Computed values

NiMg$_2$LaCa (space group P4/mmm) was studied in DFT-r2SCAN, where its quadrupole coupling size (La) equals 30.4 MHz, its highest NQR line (La) equals 6.51 MHz, its field gradient Vzz (Mg) equals -2.90 ×10²¹ V/m², its field gradient's asymmetry (Mg) equals 0.30, its quadrupole coupling size (Mg) equals 14.0 MHz and its highest NQR line (Mg) equals 4.11 MHz.

Within DFT-r2SCAN, CoCsC$_4$O$_4$ (space group I-4) is found to have a quadrupole coupling size (Co) of 0.480 MHz, a highest NQR line (Co) of 0.103 MHz, a field gradient Vzz (C) of -6.46 ×10²¹ V/m², a field gradient's asymmetry (C) of 0.02, a field gradient Vzz (O) of -0.197 ×10²¹ V/m² and a field gradient's asymmetry (O) of 0.17.

Within r²SCAN+U, VKHBP$_2$O$_9$ (space group P-1) is found to have a quadrupole coupling size (V) of 9.44 MHz, a highest NQR line (V) of 1.94 MHz, a field gradient Vzz (H) of 4.22 ×10²¹ V/m², a field gradient's asymmetry (H) of 0.11, a quadrupole coupling size (H) of 0.292 MHz and a highest NQR line (H) of 0.227 MHz.

Within r²SCAN+U, WCoMg$_2$O$_6$ (space group P2$_1$/c) is found to have a quadrupole coupling size (Co) of 88.8 MHz, a highest NQR line (Co) of 17.9 MHz, a field gradient Vzz (W) of -8.08 ×10²¹ V/m² and a field gradient's asymmetry (W) of 0.68.